Calculated properties

Ti2V2SiC2 in C2/m, No. 12 was studied in DFT (r2SCAN) (remark: doubtful: the cell and its end members may not have kept one structure), where its ΔH_mix relative to Ti2V2C3 (C2/m) and Ti2V2Si3 (C2/m) equals 182.9 meV per atom.